Calculated properties

Within PBEsol+U, LaPd3B (Pm-3m) is found to have a density of states within about 0.2 eV of the Fermi level of 0.859 states/eV per atom.

Within revTPSS, HfNbS3Te (P3m1, #156) (-0.75% uniaxial strain parallel to [1-100]) (remark: doubtful) is found to have a density of states within about 0.2 eV of the Fermi level of 0.557 states/eV per atom.

YbPt5 (Cm, #8) (biaxial ε∥ = +2%, (001) plane) was studied in hybrid DFT (HSE06), where its density of states within about 0.2 eV of the Fermi level equals 0.825 states/eV per atom.

Within hybrid DFT (HSE06), Ir3Pt2Ni (C2/m, #12) is found to have a density of states within about 0.2 eV of the Fermi level of 0.755 states/eV per atom.

Within SCAN+rVV10, V8Au (I4/mmm) is found to have a density of states within about 0.2 eV of the Fermi level of 0.951 states/eV per atom.

Pt2In (P63/mmc) was studied in hybrid DFT (HSE06), where its density of states within about 0.2 eV of the Fermi level equals 0.204 states/eV per atom.

Rb2Sc2Bi2S (I4/mmm, #139) was studied in WC, where its density of states within about 0.2 eV of the Fermi level equals 0.267 states/eV per atom.

BaLa2O2 (I4/mmm, #139) (biaxial ε∥ = +3%, (110) plane) was studied in DFT (PBEsol), where its density of states within about 0.2 eV of the Fermi level equals 1.052 states/eV per atom, its energy relative to the unstrained cell equals 9.730 meV/atom and its mean in-plane stress, positive in tension equals 1.642 GPa.

Zr2IrRu3 (R-3m, #166) (using the Zr2IrCo3 cell parameters) was studied in vdW-DF-C09, where its density of states within about 0.2 eV of the Fermi level equals 0.953 states/eV per atom.

Within HISS, CaYCo2Ga (Imm2, #44) (remark: doubtful: it relaxed to a cell whose proportions differ from the given one's by over 8%) is found to have a density of states within about 0.2 eV of the Fermi level of 0.421 states/eV per atom.

Within DFT (PBEsol), PtCu5Al4 (P3m1, #156) (remark: doubtful) is found to have a density of states within about 0.2 eV of the Fermi level of 0.376 states/eV per atom.

Within WC, LiRuC2O6 (R-3, #148) is found to have a density of states within about 0.2 eV of the Fermi level of 0.443 states/eV per atom, a spin polarisation near the Fermi level of -98.92 % and a largest spin moment on one atom of 0.788 μB.